* Ca3Pd4Al4 (No. 121), neutral aluminum vacancy defect (Vac_{Al}), supercell of 33 atoms: SCAN+rVV10 density of states within about 0.4 eV of the Fermi level 0.450 states/eV per atom